The (11$\bar{2}$0) facet of rhombohedral Sr$_{2}$P (R$\bar{3}$m, No. 166) (6.7 Å thick) was studied in r2SCAN meta-GGA, where its work function Φ equals 2.38 eV.

Within r2SCAN+SOC, a $\mathrm{Sn_{In}}$ center (12-fold site) in monoclinic Ag$_{7}$Cu$_{2}$In$_{3}$ (Pm, No. 6) (on 1 of 9 sublattice sites) (remark: doubtful: it includes the strain energy of another functional's geometry) is found to have a substitution energy of 0.30 eV.